At the DFT-LDA level, Mg$_2$O$_3$Zn (space group P-3m1, #164) shows a cell length a of 2.963 Å, a c of 7.223 Å, a mass density of 4.899 g cm⁻³, an average nearest-neighbor distance of 2.083 Å and a min. internuclear distance of 2.073 Å. According to DFT (PBE), Se incorporated on the S sublattice ($\mathrm{Se_{S}}$) (next to 2 Hg and 2 Mn) in Hg$_2$MnS$_3$ (space group I-4m2, #119) (1 of 12 replaced) (remark: doubtful: it includes the strain energy of another functional's geometry) has an energy of substitution of 0.3 eV. At the PET-OMAD-S (machine-learned potential) level, a neutral Ga vacancy (site 1 of 2) in InGa2AlSe6 (space group R3) (30-atom cell, from the pure elements) shows a defect formation energy of 2.8 eV. At the RPBE level, BGaP$_2$ (11-20) (space group P3m1, #156) (5.2-Å-thick slab) shows an ionization potential (IP) of 5.2 eV. At the rev-vdW-DF2 level, a neutral missing Se atom ($\mathrm{V_{Se}}$) (next to 2 Mo and 1 Nb) in MoNb$_2$Se$_8$W (space group Pmm2, #25) (supercell of 24 atoms) shows a density of states N(E) averaged over approximately E$_F$ ± 0.4 eV of 0.498 states/eV per atom. At the r²SCAN+rVV10 level, the (100) surface of TiVW2N2 (space group Imm2) (4.2 Å film) shows a vacuum work function of 3.8 eV. At the DFT (PBE) level, CdNa$_2$Si (1 1 0) (space group F-43m, #216) (12.3-Å-thick slab) (remark: doubtful) shows a density of states N(E) averaged over approximately E$_F$ ± 0.2 eV of 0.072 states/eV per atom. At the PET-OMAD-S+D3(BJ) (machine-learned potential) level, MoS$_4$W (space group Pm, #6) shows a volume per atom of 16 Å³ per atom. According to rev-vdW-DF2, a neutral W vacancy in WMoS2Te2 (space group P-6m2) (24-atom cell) has an average displacement of first-nearest-neighbor atoms away from the defect site of 0.070 Å and a max. displacement of host atoms of 0.109 Å. At the r2SCAN meta-GGA level, In$_3$PSb$_2$ (space group I-4m2, #119) (remark: doubtful: so small a gap may close between the k-points) shows a calculated VBM–CBM gap of 0.1 eV. According to DFT (PBEsol), AgNaO (space group I4/mmm, #139) has a calculated E$_g$ (direct) of 1.433 eV. At the DFT (PBEsol) level, LaSc$_7$ (space group P-6m2, #187) shows a transverse wave speed c$_T$ in a polycrystalline solid of 2.700 km s⁻¹ and a Debye temperature derived from elastic moduli of 306.4 K. According to DFT (PBE), AsPRb$_6$ (space group P-6m2, #187) has a formation energy from the elements of -0.2 eV atom⁻¹. At the DFT (PBE) level, Ga$_2$PSb (11-20) (space group P3m1, #156) (8.3-Å-thick slab) shows an ionization potential (IP) of 4.9 eV. At the PBE+D3(BJ) level, I substituting for Te in ScAsSe2Te (space group R3m) (1 in 7) shows a cell length a of 3.887 Å, a c of 27.73 Å, a ⟨d$_{NN}$⟩ (dopant site, 3-fold coordination) of 2.946 Å and a relative change in mean atomic volume of 0.632 %. According to DFT (PBEsol), a film, in (111) orientation, of Fe$_3$Pt (around 8 angstroms thick, outermost platinum swapped out for nickel) has a density of states N(E) averaged over approximately E$_F$ ± 0.2 eV of 1.260 states/eV per atom, a spin polarisation of the electronic states near the Fermi level of -68.31 % and a maximum atom-resolved spin moment of 2.792 Bohr magnetons. According to rev-vdW-DF2, a 2D sheet of CuO$_2$Sn (space group P4mm, #99) (1-layer slab) (remark: doubtful) has a density of states N(E) averaged over approximately E$_F$ ± 0.2 eV of 0.246 states/eV per atom. At the DFT (PBEsol) level, zirconium(IV) sulfide (0 0 1) (space group P2$_1$/c, #14) (6.2-Å-thick slab) shows an average nearest-neighbor distance of 2.423 Å, a height difference between the highest and lowest nuclei in the film of 5.575 Å and a min. internuclear distance of 2.290 Å. According to DFT (PBEsol), AgSiY (10-10) (space group P-62m, #189) (12.0-Å-thick slab) has a vacuum work function of 3.0 eV. According to PBE+D3(BJ), C incorporated on the N sublattice ($\mathrm{C_{N}}$) (next to 2 Ge and 2 Si) in Ge$_3$N$_8$Si$_3$ (space group R-3m, #166) (12.5% C-doped) (remark: doubtful: the moment doesn't fit the electron count, so bands are partly filled on this k-mesh) has a calculated largest eigenvalue gap in the neighborhood of the Fermi level of 1.314 eV and a calculated energy separation between the highest filled and lowest empty states of 0.000 eV. According to DFT-LDA, the (100) surface of Pb3STe2 (space group I4/mmm) (8.9 Å film) has an electron affinity of 4.1 eV. At the r2SCAN meta-GGA level, δ′-Al$_3$Li (1 1 1) (space group Pm-3m, #221) (16.3-Å-thick slab) (remark: doubtful) shows a density of states N(E) averaged over approximately E$_F$ ± 0.2 eV of 0.381 states/eV per atom. At the WC level, AuSn$_2$ (1 1 1) (space group Fm-3m, #225) (11.6-Å-thick slab) (remark: doubtful: it includes the strain energy of another functional's geometry) shows a surface energy per unit area of 0.5 J m⁻². At the optB88-vdW level, neutral interstitial I ($\mathrm{I_{i}}$) in ILiOPb (space group C2/m, #12) (supercell of 24 atoms) shows a total spin moment m$_s$ of the cell of 1 Bohr magnetons and a maximum atom-resolved spin moment of 0.236 Bohr magnetons. According to MACE-MPA-0 (machine-learned potential), As$_2$CuSn (space group I-42d, #122) has a bulk modulus B of 60 GPa. According to DFT (PBE), yttrium hexaboride (1 1 1) (space group Pm-3m, #221) (9.5-Å-thick slab) has a calculated VBM–CBM gap of 0.0 eV. According to GFN1-xTB (tight binding), a neutral W vacancy in WSe2 (space group P63/mmc) (under -3% of biaxial strain in the (0001) plane, 24-atom cell) has a calculated energy separation between the highest filled and lowest empty states of 0.000 eV. According to LAK, a neutral missing Te atom ($\mathrm{V_{Te}}$) (6-fold site) in a sheet of antimony(III) telluride (supercell of 35 atoms) (remark: doubtful: the moment doesn't fit the electron count, so bands are partly filled on this k-mesh) has a total spin moment m$_s$ of the cell of 1.5 Bohr magnetons and a maximum atom-resolved spin moment of 0.070 Bohr magnetons. At the PET-OMat-S (machine-learned potential) level, a neutral B vacancy in GaBBi2 (space group P3m1) (36-atom cell, from the pure elements) shows a defect formation energy of -2.0 eV. At the DFT (PBEsol) level, AlBe$_2$Ga$_3$O$_8$ (space group Pm, #6) (remark: doubtful: it includes the strain energy of another functional's geometry) shows an enthalpy of mixing ΔH$_{mix}$ from the P21/m end members BeGa$_2$O$_4$ and BeAl$_2$O$_4$ of 4.974 meV atom⁻¹. According to MACE-MPA-0+D3(BJ) (machine-learned potential), Al$_2$PSb (space group Cm, #8) has an enthalpy of mixing ΔH$_{mix}$ from the F-43m end members AlP and AlSb of 41.71 meV atom⁻¹. According to HSE06@PBE, rubidium hexafluorostannate (10-10) (space group P-3m1, #164) (5.4-Å-thick slab) has an electron affinity of 1.4 eV.